## VSrHO2 (space group P4/mmm, No. 123), transition: Néel
r2SCAN fit to orders, mean field results
mean-field Néel temperature by the fit to orders: 646 K

## beta-CoCsO2, transition: Néel
r2SCAN+rVV10 fit to orders, mean field results
mean-field Néel temperature by the fit to orders: 1243 K

## NiCdF5 (space group C2/c, No. 15), transition: Néel
r2SCAN+U fit to orders results
mean-field Néel temperature by the fit to orders: 37 K
Curie-Weiss temperature by the fit to orders: -22 K
magnon bandwidth by the fit to orders: 24 meV
magnon speed by the fit to orders: 11.8 km/s

## Ir2Ba3O9 (space group R-3m, No. 166), transition: Néel
r2SCAN fit to orders, mean field results
mean-field Néel temperature by the fit to orders: 426 K

## Ba2Fe4Cr2O11 (space group C2), transition: Néel
r2SCAN+U fit to orders results
mean-field Néel temperature by the fit to orders: 1259 K
Curie-Weiss temperature by the fit to orders: -1042 K
magnon bandwidth by the fit to orders: 139 meV
magnon speed by the fit to orders: 32.4 km/s

## Fe2RbTe3 (space group Cmcm, No. 63), transition: Néel
r2SCAN+rVV10 fit to orders, mean field results
mean-field Néel temperature by the fit to orders: 1661 K

## MnCl2 (space group Pnnm, No. 58)
r2SCAN+U+rVV10 fit to orders, mean field results
mean-field Néel temperature by the fit to orders: 137 K

## Mn2Ba5Te2F10 (space group R-3m, No. 166), transition: Néel
r2SCAN+U fit to orders results
mean-field Néel temperature by the fit to orders: 443 K
Curie-Weiss temperature by the fit to orders: -983 K